{"formula": "(111)-oriented silicon passivated with one hydrogen atom on each topmost atom", "case": "ordered monolayer of the alkene C13H24 (Si-H* + R-CH=CH2 → Si-CH2CH2R*, R = undec-10-enyl), 5.21 molecules per nm², 2 per cell", "xc": "optB88-vdW on rev-vdW-DF2 geometries", "remark": "this kind of calculation missed its lab check; such changes were mostly too negative", "ΔWF upon coating (vacuum-level offset, band bending not included) [eV]": -0.57}
{"formula": "bare Ti(0001)", "case": "ordered monolayer of the phosphonic acid C18H39O3P (R-PO(OH)2 → RPO3H* + ½ H2, R = octadecyl), 4.49 molecules per nm², 1 per cell", "xc": "r²SCAN+rVV10 on rev-vdW-DF2 geometries", "remark": "this kind of calculation missed its lab check; r2SCAN+rVV10's magnetism here may be an artefact; such changes were mostly too negative; without spin, though the layer may be magnetic", "work function difference (coated minus uncoated) [eV]": -2.36}
{"formula": "bare rutile SnO2(110)", "case": "ordered monolayer of the carboxylic acid C12H24O2 (R-COOH → RCOO* + H*, R = undecyl, H* on a surface anion), 3.11 molecules per nm², 2 per cell", "xc": "optB88-vdW on rev-vdW-DF2 geometries", "remark": "this kind of calculation missed its lab check; sensitive to the slab's thickness; such changes were mostly too negative", "ΔWF upon coating (vacuum-level offset, band bending not included) [eV]": -1.74}
{"formula": "clean MgO(100)", "case": "ordered monolayer of the thiol C12H26S (R-SH → RS* + H*, R = dodecyl, H* on a surface anion), 3.79 molecules per nm², 1 per cell", "xc": "optB88-vdW on rev-vdW-DF2 geometries", "remark": "this kind of calculation missed its lab check; such changes were mostly too negative; protons moved, so the layer isn't quite the equation's product", "ΔWF upon coating (vacuum-level offset, band bending not included) [eV]": -1.02}
{"formula": "pristine (111) facet of Pt", "case": "ordered monolayer of the phosphonic acid C11H26NO3P (R-PO(OH)2 → RPO3H* + ½ H2, R = 11-aminoundecyl), 4.28 molecules per nm², 2 per cell", "xc": "rev-vdW-DF2", "remark": "this kind of calculation missed its lab check; such changes were mostly too negative", "work function difference (coated minus uncoated) [eV]": -2.88}
{"formula": "bare tetragonal SrTiO3(001), SrO-ended", "case": "ordered monolayer of the thiol C12H26S (R-SH → RS* + H*, R = dodecyl, H* on a surface anion), 3.3 molecules per nm², 1 per cell", "xc": "rev-vdW-DF2", "remark": "this kind of calculation missed its lab check; such changes were mostly too negative", "ΔWF upon coating (vacuum-level offset, band bending not included) [eV]": 2.40}
{"formula": "bare Rh(111)", "case": "ordered monolayer of the thiol C2H6S (R-SH → RS* + ½ H2, R = ethyl), 5.36 molecules per nm², 1 per cell", "xc": "BEEF-vdW on rev-vdW-DF2 geometries", "remark": "this kind of calculation missed its lab check; such changes were mostly too negative", "work function difference (coated minus uncoated) [eV]": -1.65}
{"formula": "pristine (0001) facet of Co", "case": "ordered monolayer of the phosphonic acid C12H24F3O3P (R-PO(OH)2 → RPO3H* + ½ H2, R = 12,12,12-trifluorododecyl), 3.81 molecules per nm², 1 per cell", "xc": "r²SCAN+rVV10 on rev-vdW-DF2 geometries", "remark": "this kind of calculation missed its lab check; such changes were mostly too negative", "work function difference (coated minus uncoated) [eV]": -0.24}
{"formula": "clean AlN(10-10)", "case": "ordered monolayer of the amine C6H7N (R-NH2 → RNH2*, R = phenyl), 2.59 molecules per nm², 2 per cell", "xc": "optB88-vdW on rev-vdW-DF2 geometries", "remark": "this kind of calculation missed its lab check; such changes were mostly too negative; protons moved, so the layer isn't quite the equation's product", "ΔWF upon coating (vacuum-level offset, band bending not included) [eV]": -0.84}
{"formula": "pristine (111) facet of Ag", "case": "ordered monolayer of the phosphonic acid C6H6F9O3P (R-PO(OH)2 → RPO3H* + ½ H2, R = 1H,1H,2H,2H-perfluorohexyl), 2.78 molecules per nm², 1 per cell", "xc": "r²SCAN+rVV10 on rev-vdW-DF2 geometries", "remark": "this kind of calculation missed its lab check; such changes were mostly too negative", "work function difference (coated minus uncoated) [eV]": 1.09}
{"formula": "bare CoSi2(111), ending in a Si-Co-Si trilayer", "case": "ordered monolayer of the phosphonic acid C8H19O3P (R-PO(OH)2 → RPO3H* + ½ H2, R = octyl), 4.1 molecules per nm², 2 per cell", "xc": "rev-vdW-DF2", "remark": "this kind of calculation missed its lab check; such changes were mostly too negative; a packing that reacted further is lower, so the layer may not last; a proton has passed between the heads, so the equation gives their average form; includes a rearrangement of the surface", "work function difference (coated minus uncoated) [eV]": -2.80}
{"formula": "clean monoclinic ZrO₂(001)", "case": "ordered monolayer of the alcohol C18H38O (R-OH → RO* + H*, R = octadecyl, H* on a surface anion), 3.73 molecules per nm², 1 per cell", "xc": "BEEF-vdW on rev-vdW-DF2 geometries", "remark": "this kind of calculation missed its lab check; such changes were mostly too negative; the surface may rebuild to a lower form", "ΔWF upon coating (vacuum-level offset, band bending not included) [eV]": -1.27}